Calculated properties

SevenNet-l3i5 (machine-learned potential) gives ZrHf₄Co (space group P4/mmm, #123) ([001] axis strained uniaxially by -1.2%) an atomic volume of 20 Å³ per atom.